Simulation summary

(110)-oriented IrRuSc₂ surface [Fm-3m], film thickness 4.5 Å | TM | DOS near EF (about ±0.2 eV) 1.090 states/eV per atom
(001)-oriented MoTaB surface [Cmcm], film thickness 7.9 Å | r²SCAN+rVV10+SOC | DOS near EF (about ±0.2 eV) 0.627 states/eV per atom
(100)-oriented MoSi2-type AlAu₂ surface, film thickness 8.3 Å | r²SCAN+SOC | DOS near EF (about ±0.2 eV) 0.293 states/eV per atom
(110)-oriented AlCuNiZr surface [F-43m], film thickness 8.6 Å | r²SCAN+rVV10 | DOS near EF (about ±0.2 eV) 0.598 states/eV per atom
Hf5In3, (110) film, about 11 Å thick ({100} on the underlying cubic axes), with Ga for the outermost In | r²SCAN | DOS near EF (about ±0.2 eV) 0.933 states/eV per atom
(11-20)-oriented V₂Ta₂CN₃ surface [P3m1], film thickness 7.8 Å | GGA-PBEsol | DOS near EF (about ±0.2 eV) 0.641 states/eV per atom
(10-10)-oriented In₂ZnMg₆ surface [P-62m], film thickness 21.0 Å | GGA-PBEsol (remark: doubtful) | DOS near EF (about ±0.2 eV) 0.415 states/eV per atom
(010)-oriented GeSiC surface [Cm], film thickness 8.3 Å | GGA-PBEsol | DOS near EF (about ±0.2 eV) 0.231 states/eV per atom
MoWTaSi₆ [I4mm] | r²SCAN+SOC | DOS near EF (about ±0.2 eV) 0.187 states/eV per atom
(11-20)-oriented Ni₂Co₃ surface [R-3m], film thickness 7.3 Å | GGA-PBEsol | DOS near EF (about ±0.2 eV) 1.224 states/eV per atom | spin polarisation in the vicinity of the Fermi level -69.31 % | maximum atom-resolved spin moment 1.901 μ_B
(11-20)-oriented GaCu₂NiSc₄ surface [R-3m], film thickness 11.4 Å | GGA-PBEsol | DOS near EF (about ±0.2 eV) 0.813 states/eV per atom
(11-20)-oriented Al₂SrH₂ surface [P-3m1], film thickness 11.3 Å | vdW-DF-C09 | DOS near EF (about ±0.2 eV) 0.354 states/eV per atom
YMg₅Ba₄, thin film exposing the (110) face, film thickness ~12 Å, plane indexed on the ordered lattice, Ca replacing the outermost Ba atoms | vdW-DF2 | DOS near EF (about ±0.2 eV) 1.062 states/eV per atom
HfNb11 [Cmmm], (010) surface, 13.9 Å film | AM05 | DOS near EF (about ±0.2 eV) 1.405 states/eV per atom
(100)-oriented D022 Pt₃V surface [I4/mmm], film thickness 5.8 Å | GGA-PBEsol | DOS near EF (about ±0.2 eV) 1.138 states/eV per atom | spin polarisation in the vicinity of the Fermi level 36.75 % | maximum atom-resolved spin moment 1.542 μ_B
LaPdGa2Si [Imm2] | HSE06 | DOS near EF (about ±0.2 eV) 0.205 states/eV per atom